{"formula": "FeNiPbZn", "sg": "P4mm", "xc": "PET-OMat-S (machine-learned potential)", "cell volume per atom [A^3/atom]": 16.0}